Formula; Case; Theory; Remark; Result
a-Si:H (10% H, H12Si108 cell); reaction Si-H + HBr → Si-Br + H2 of one molecule with one Si-H bond, selected Si–H bond, r = 1.49 Å, low TS energy, Si (attacked) 1.49 Å from H and 2.37, 2.42, 2.48 Å from its Si neighbours, H (leaving) bound to 1 Si; transition-state theory on r2SCAN+rVV10; "not checked against measurements; a learned potential made the glass; other bonds change too; may be several orders of magnitude too high; the highest of 3 saddles; a higher saddle may lie on the way; the gap nearly closes, so one determinant may be unreliable; no tunnelling or back reaction"; log10 of the first-order rate constant in s⁻¹ at 25 °C for a molecule adjacent to the bond 7.0
inward diffusion of N on Mo/Si-terminated MoSi2 (110) (tetragonal); most weakly bound atom of a 9.3 atoms/nm² N adlayer (5 per cell), the rest remaining adsorbed, from its most stable subsurface site within 2.15 Å of the surface to its most stable site at a depth of 2.15–4.3 Å; rev-vdW-DF2 + harmonic transition-state theory; "not checked against measurements; the layer reconstructs the surface, and other reconstructions may be lower; a whole plane shifted sideways, so it may depend on the slab's size"; "log₁₀ rate constant (s⁻¹) at 200 °C -24.8; log₁₀ rate constant (s⁻¹) at 300 °C -18.2; log₁₀ rate constant (s⁻¹) at 400 °C -13.5"
F out-diffusion at the N-terminated ε-TaN(10-11) surface; 4.8 F/nm² adlayer (4/cell), weakest-bound atom, 2.15–4.3 Å deep → subsurface ≤ 2.15 Å deep, most stable site of each range, rest on the surface; rev-vdW-DF2 + harmonic transition-state theory; "not checked against measurements; the saddle leads to a state with a displaced host atom"; "log₁₀ rate constant (s⁻¹) at 200 °C -0.8; log₁₀ rate constant (s⁻¹) at 300 °C 1.6; log₁₀ rate constant (s⁻¹) at 400 °C 3.3"
outward hopping of atomic F at the W(100) facet; F areal density 1.2 nm⁻², from the energetically preferred site 2.15–4.3 Å below the surface to that in the top 2.15 Å; rev-vdW-DF2 + harmonic transition-state theory; not checked against measurements; "log₁₀ rate constant (s⁻¹) at 200 °C 12.2; log₁₀ rate constant (s⁻¹) at 300 °C 12.4; log₁₀ rate constant (s⁻¹) at 400 °C 12.5"
amorphous Al2SiO5; reaction Si-O + H2 → Si-H + H-O of one molecule with one Si-O bond, at one 1.61 Å bond picked as typical, with the attacked Si bonded to 4 O, and the leaving O to 2 Si at an angle of 144° to the bond; transition-state theory on r2SCAN+rVV10; "not checked against measurements; a learned potential made the glass; other bonds change too; may be several orders of magnitude too high; the search is unsure in glasses with a metal; no tunnelling or back reaction"; "log10 of the first-order rate constant in s⁻¹ at 25 °C for a molecule adjacent to the bond -35.7; lg r at 25 °C (reaction frequency r per bond in s⁻¹, gas uptake equilibrated at 1 bar) -39.5"
outdiffusion of hydrogen at the Al3Ti(110) surface with Al termination; weakest-bound adatom at 10.0 H/nm² coverage (7 per cell), other adatoms staying on the surface, most stable site within 2.15 Å below the surface → most stable surface site, tunneling neglected; RPBE + harmonic transition-state theory on rescaled rev-vdW-DF2 geometries and vibrations; not checked against measurements; "log₁₀ rate constant (s⁻¹) at 200 °C 11.4; log₁₀ rate constant (s⁻¹) at 300 °C 11.7; log₁₀ rate constant (s⁻¹) at 400 °C 11.9"
hydrogenated amorphous SiCN with 21 atomic percent hydrogen (simulated as Si46N32C26H28); reaction Si-H + HBr → Si-Br + H2 of one molecule with one Si-H bond, at a representative 1.49 Å Si–H bond, with the attacked Si coordinated by 1 H, 1 N and 2 C, and the leaving H by 1 Si; transition-state theory on r2SCAN+rVV10; "not checked against measurements; the glass is a bond-switching model; this glass's gap and easiest reactions may be those of defects; may be several orders of magnitude too high; no tunnelling or back reaction"; "log10 of the first-order rate constant in s⁻¹ at 25 °C for a molecule adjacent to the bond 7.6; lg r at 25 °C (reaction frequency r per bond in s⁻¹, gas uptake equilibrated at 1 bar) -24.0"
GeS2 glass; reaction S-S + H2O → S-OH + H-S of one molecule with one S-S bond, one 2.06 Å S–S bond picked for a low transition state, attacked S bonded to 1 S and 1 Ge, leaving S bonded to 1 S and 1 Ge at 100° to the bond; transition-state theory on r2SCAN+rVV10; "not checked against measurements; a learned potential made the glass; other bonds change too; may be several orders of magnitude too high; the highest of 2 saddles; rough, as the saddle's unstable mode wasn't resolved; no tunnelling or back reaction"; "log10 of the first-order rate constant in s⁻¹ at 25 °C for a molecule adjacent to the bond -24.3; lg r at 25 °C (reaction frequency r per bond in s⁻¹, gas uptake equilibrated at 1 bar) -24.3"
outward hopping of atomic H at the Pt(111) facet; most weakly held atom of an adsorbed H layer, 10.6 atoms per nm² (5 per cell), remainder left on the surface, deeper minimum (2.15–4.3 Å) to shallower minimum (≤ 2.15 Å), both lowest-energy sites, tunneling ignored; r2SCAN+rVV10 + harmonic transition-state theory on rescaled rev-vdW-DF2 geometries and vibrations; not checked against measurements; "log₁₀ rate constant (s⁻¹) at 200 °C 12.2; log₁₀ rate constant (s⁻¹) at 300 °C 12.4; log₁₀ rate constant (s⁻¹) at 400 °C 12.5"
outward diffusion of F at the Si/Ti-terminated C54-TiSi2(131) surface; axes a < b < c, the most weakly bound atom of an adsorbed layer of 5.4 F atoms/nm² (4 per cell), with the others left on the surface, from its most stable site up to 2.15 Å deep to that on the surface; rev-vdW-DF2 + harmonic transition-state theory; "not checked against measurements; the saddle leads to a state with a displaced host atom"; "log₁₀ rate constant (s⁻¹) at 200 °C 10.7; log₁₀ rate constant (s⁻¹) at 300 °C 11.0; log₁₀ rate constant (s⁻¹) at 400 °C 11.3"
inward diffusion of P at the Pd(111) surface; 1.7 P atoms/nm², from its most stable site up to 2.15 Å deep to that 2.15 to 4.3 Å deep; r2SCAN+rVV10 + harmonic transition-state theory on rescaled rev-vdW-DF2 geometries and vibrations; not checked against measurements; "log₁₀ rate constant (s⁻¹) at 200 °C -23.1; log₁₀ rate constant (s⁻¹) at 300 °C -16.8; log₁₀ rate constant (s⁻¹) at 400 °C -12.4"
amorphous CaMgSi2O6; reaction Ca-O + NH3 → Ca-NH2 + H-O of one molecule with one Ca-O bond, at one 2.31 Å bond picked for a low transition state and for a low product, with the attacked Ca bonded to 6 O, and the leaving O to 1 Si and 2 Ca at angles of 108° and 132° to the bond; transition-state theory on r2SCAN+rVV10; "not checked against measurements; a learned potential made the glass; other bonds change too; the search is unsure in glasses with a metal; includes the molecule's move from another atom, where it may react more easily; the attacked bond doesn't fully break; no tunnelling or back reaction"; "log10 of the first-order rate constant in s⁻¹ at 400 °C for a molecule adjacent to the bond 5.7; log10 of the first-order rate constant in s⁻¹ at 900 °C for a molecule adjacent to the bond 9.0"
outward hopping of atomic N at the Cu(110) facet; 1.8 N/nm², subsurface (≤ 2.15 Å deep) → surface, most stable site of each; rev-vdW-DF2 + harmonic transition-state theory; "this method missed its lab check; a host atom moved far off its site"; "log₁₀ rate constant (s⁻¹) at 200 °C 12.6; log₁₀ rate constant (s⁻¹) at 300 °C 12.6; log₁₀ rate constant (s⁻¹) at 400 °C 12.7"
diffusion of N toward the bulk at the stepped Ru(10-15) surface; N overlayer of areal density 4.9 nm⁻² (5 atoms per cell), most weakly held atom penetrating from its optimal site on the surface to its optimal site no more than 2.15 Å beneath it, remainder left adsorbed; RPBE + harmonic transition-state theory on rescaled rev-vdW-DF2 geometries and vibrations; "not checked against measurements; a lower route may have been missed"; "log₁₀ rate constant (s⁻¹) at 200 °C -4.9; log₁₀ rate constant (s⁻¹) at 300 °C -1.8; log₁₀ rate constant (s⁻¹) at 400 °C 0.4"
the gas-phase reaction CH2CCHCHCHCCH → CHCCHCCHCCH + H2; -; transition-state theory on CCSD(T)//PBE0-D3(BJ) with Lindemann falloff; the same calculation in ωB97M-V missed its lab check on main-group rates; log₁₀ of the unimolecular rate constant k_uni (s⁻¹) at 300 °C in 100 Pa of N2 -19.5
organosilicate glass (SiCOH) with one methyl group to three Si (modelled as Si30C10O55H30); reaction Si-CH3 + CH3OH → Si-OCH3 + CH4 of one molecule with one Si-CH3 bond, at one 1.83 Å bond picked for a low transition state, with the attacked Si bonded to 3 O and 1 C, and the leaving C to 3 H and 1 Si at angles of 108°, 112° and 113° to the bond; transition-state theory on r2SCAN+rVV10; "not checked against measurements; the glass is a bond-switching model; may be several orders of magnitude too high; no tunnelling or back reaction"; "log10 of the first-order rate constant in s⁻¹ at 25 °C for a molecule adjacent to the bond -17.9; lg r at 25 °C (reaction frequency r per bond in s⁻¹, gas uptake equilibrated at 1 bar) -18.1"
amorphous GeSe; reaction Ge-Se + H2O → Ge-OH + H-Se of one molecule with one Ge-Se bond, at one 2.4 Å bond picked for a low product, with the attacked Ge bonded to 4 Se, and the leaving Se to 2 Ge at an angle of 94° to the bond; transition-state theory on r2SCAN+rVV10; "not checked against measurements; a learned potential made the glass; may be several orders of magnitude too high; a higher saddle may lie on the way; no tunnelling or back reaction"; "log10 of the first-order rate constant in s⁻¹ at 25 °C for a molecule adjacent to the bond -2.9; lg r at 25 °C (reaction frequency r per bond in s⁻¹, gas uptake equilibrated at 1 bar) -8.7"
non-crystalline SiO2 with 1 mol of OH per 6 mol of Si (simulation cell Si36O75H6); reaction Si-OH + HBr → Si-Br + H2O of one molecule with one Si-OH bond, for cleavage of one typical Si–O bond of length 1.61 Å, Si center bound to 4 O, departing O bound to 1 H and 1 Si, Si–O–H angle 125°; transition-state theory on r2SCAN+rVV10; "not checked against measurements; the glass is a bond-switching model; may be several orders of magnitude too high; rough, as the saddle's unstable mode wasn't resolved; a higher saddle may lie on the way; no tunnelling or back reaction"; "log10 of the first-order rate constant in s⁻¹ at 25 °C for a molecule adjacent to the bond -13.5; lg r at 25 °C (reaction frequency r per bond in s⁻¹, gas uptake equilibrated at 1 bar) -15.3"
C migration (inward) at ZrSi2(021) (Si termination); axes c < a < b, 1.6 C atoms/nm², from its most stable site up to 2.58 Å deep to that 2.58 to 5.16 Å deep; rev-vdW-DF2 + harmonic transition-state theory; "not checked against measurements; a host atom moved far off its site"; "log₁₀ rate constant (s⁻¹) at 200 °C -10.9; log₁₀ rate constant (s⁻¹) at 300 °C -6.8; log₁₀ rate constant (s⁻¹) at 400 °C -3.9"
inward diffusive transport of boron at the aluminum termination of θ-CuAl2(001); boron at 1.4 atoms per nm², moving from its lowest energy minimum at depths up to 2.15 Å to its lowest at depths of 2.15 to 5 Å; r2SCAN+rVV10 + harmonic transition-state theory on rescaled rev-vdW-DF2 geometries and vibrations; not checked against measurements; "log₁₀ rate constant (s⁻¹) at 200 °C 9.1; log₁₀ rate constant (s⁻¹) at 300 °C 9.8; log₁₀ rate constant (s⁻¹) at 400 °C 10.3"
Zr2Al2O7 glass; reaction Zr-O + H2 → Zr-H + H-O of one molecule with one Zr-O bond, one 2 Å bond screened for low product energy, nearest neighbours 6 O for the attacked Zr and 3 Zr for the leaving O, whose remaining bonds lie 103° and 126° from this one; transition-state theory on r2SCAN+rVV10; "not checked against measurements; a learned potential made the glass; other bonds change too; the search is unsure in glasses with a metal; includes the molecule's move from another atom, where it may react more easily; the attacked bond doesn't fully break; no tunnelling or back reaction"; "log10 of the first-order rate constant in s⁻¹ at 400 °C for a molecule adjacent to the bond 9.1; log10 of the first-order rate constant in s⁻¹ at 900 °C for a molecule adjacent to the bond 10.7"
Ta2O5 glass; reaction Ta-O + HBr → Ta-Br + H-O of one molecule with one Ta-O bond, breaking one 2.01 Å bond, chosen for its low saddle-point energy, between an attacked Ta with 5 O ligands and a leaving O linking 3 Ta at 100° and 141° to the bond; transition-state theory on r2SCAN+rVV10; "not checked against measurements; a learned potential made the glass; may be several orders of magnitude too high; the search is unsure in glasses with a metal; the attacked bond doesn't fully break; no tunnelling or back reaction"; "log10 of the first-order rate constant in s⁻¹ at 25 °C for a molecule adjacent to the bond 8.2; lg r at 25 °C (reaction frequency r per bond in s⁻¹, gas uptake equilibrated at 1 bar) -5.6"
inward diffusion of H at the ferromagnetic Ni(111) surface; the most weakly bound atom of an adsorbed layer of 10.5 H atoms/nm² (5 per cell), with the others left on the surface, from its most stable site on the surface to that up to 2.15 Å deep, no tunneling; rev-vdW-DF2 + harmonic transition-state theory; not checked against measurements; "log₁₀ rate constant (s⁻¹) at 200 °C 4.0; log₁₀ rate constant (s⁻¹) at 300 °C 5.6; log₁₀ rate constant (s⁻¹) at 400 °C 6.7"
H penetration into γ-TiAl through its Al-terminated (110) surface; indices of the four-atom cell, the most weakly bound atom of an adsorbed layer of 10.2 H atoms/nm² (7 per cell), with the others left on the surface, from its most stable site up to 2.15 Å deep to that 2.15 to 5 Å deep, no tunneling; rev-vdW-DF2 + harmonic transition-state theory; not checked against measurements; "log₁₀ rate constant (s⁻¹) at 200 °C 7.3; log₁₀ rate constant (s⁻¹) at 300 °C 8.3; log₁₀ rate constant (s⁻¹) at 400 °C 9.0"
outward diffusion of N at the Al-terminated NiAl(100) surface; 1.5 N atoms/nm², from its most stable site up to 2.15 Å deep to that on the surface; RPBE + harmonic transition-state theory on rescaled rev-vdW-DF2 geometries and vibrations; not checked against measurements; "log₁₀ rate constant (s⁻¹) at 200 °C 10.5; log₁₀ rate constant (s⁻¹) at 300 °C 11.0; log₁₀ rate constant (s⁻¹) at 400 °C 11.3"
outward diffusion of C at the Si-terminated MnP-type RhSi(011) surface; axes b < a < c, 1.3 C atoms/nm², from its most stable site up to 2.15 Å deep to that on the surface; r2SCAN+rVV10 + harmonic transition-state theory on rescaled rev-vdW-DF2 geometries and vibrations; "not checked against measurements; a lower route may have been missed"; "log₁₀ rate constant (s⁻¹) at 200 °C 6.9; log₁₀ rate constant (s⁻¹) at 300 °C 8.0; log₁₀ rate constant (s⁻¹) at 400 °C 8.8"
Na2Si2O5 glass; reaction Si-O + HF → Si-F + H-O of one molecule with one Si-O bond, for cleavage of an individual 1.57 Å Si–O bond chosen for a low-lying transition state, target Si bearing 4 O, departing O shared by 1 Si and 3 Na at 94°, 99° and 127° to that bond; transition-state theory on r2SCAN+rVV10; "not checked against measurements; a learned potential made the glass; other bonds change too; the search is unsure in glasses with a metal; includes the molecule's move from another atom, where it may react more easily; rough, as the saddle's unstable mode wasn't resolved; the attacked bond doesn't fully break; a higher saddle may lie on the way; no tunnelling or back reaction"; "log10 of the first-order rate constant in s⁻¹ at 400 °C for a molecule adjacent to the bond 12.0; log10 of the first-order rate constant in s⁻¹ at 900 °C for a molecule adjacent to the bond 12.4"
outward diffusion of O at the stepped Rh(211) surface; the most weakly bound atom of an adsorbed layer of 5.6 O atoms/nm² (4 per cell), with the others left on the surface, from its most stable site 2.15 to 4.3 Å deep to that up to 2.15 Å deep; r2SCAN+rVV10 + harmonic transition-state theory on rescaled rev-vdW-DF2 geometries and vibrations; "not checked against measurements; the slab may have a lower magnetic state"; "log₁₀ rate constant (s⁻¹) at 200 °C 0.7; log₁₀ rate constant (s⁻¹) at 300 °C 2.9; log₁₀ rate constant (s⁻¹) at 400 °C 4.4"
amorphous WO3; reaction W-O + HCl → W-Cl + H-O of one molecule with one W-O bond, at one 1.93 Å bond picked as typical, with the attacked W bonded to 6 O, and the leaving O to 2 W at an angle of 109° to the bond; transition-state theory on r2SCAN+rVV10; "not checked against measurements; a learned potential made the glass; its cells are open ones, with large voids; may be several orders of magnitude too high; the search is unsure in glasses with a metal; the attacked bond doesn't fully break; no tunnelling or back reaction"; "log10 of the first-order rate constant in s⁻¹ at 25 °C for a molecule adjacent to the bond -4.4; lg r at 25 °C (reaction frequency r per bond in s⁻¹, gas uptake equilibrated at 1 bar) -4.5"
Si4O5N2 glass; reaction Si-N + H2 → Si-H + H-N of one molecule with one Si-N bond, attack at Si bearing 2 O and 2 N, one 1.73 Å bond chosen as representative, leaving N attached to 3 Si with its other bonds 131° and 131° from it; transition-state theory on r2SCAN+rVV10; "not checked against measurements; a learned potential made the glass; may be several orders of magnitude too high; rough, as the saddle's unstable mode wasn't resolved; the attacked bond doesn't fully break; a higher saddle may lie on the way; no tunnelling or back reaction"; "log10 of the first-order rate constant in s⁻¹ at 25 °C for a molecule adjacent to the bond -35.2; lg r at 25 °C (reaction frequency r per bond in s⁻¹, gas uptake equilibrated at 1 bar) -38.5"
out-diffusion of nitrogen at the stepped (211) surface of iridium; 9.6 N/nm² adlayer (7/cell), weakest-bound atom, 2.15–4.3 Å deep → subsurface ≤ 2.15 Å deep, most stable site of each range, rest on the surface; BEEF-vdW + harmonic transition-state theory on rescaled rev-vdW-DF2 geometries and vibrations; not checked against measurements; "log₁₀ rate constant (s⁻¹) at 200 °C -0.8; log₁₀ rate constant (s⁻¹) at 300 °C 1.7; log₁₀ rate constant (s⁻¹) at 400 °C 3.4"
outdiffusion of boron at the PtSi(011) surface with Si termination; axes b < a < c, 1.3 B atoms/nm², from its most stable site up to 2.37 Å deep to that on the surface; rev-vdW-DF2 + harmonic transition-state theory; "not checked against measurements; a host atom moved far off its site; a lower route may have been missed; the saddle leads to a state with a displaced host atom"; "log₁₀ rate constant (s⁻¹) at 200 °C 6.1; log₁₀ rate constant (s⁻¹) at 300 °C 7.4; log₁₀ rate constant (s⁻¹) at 400 °C 8.3"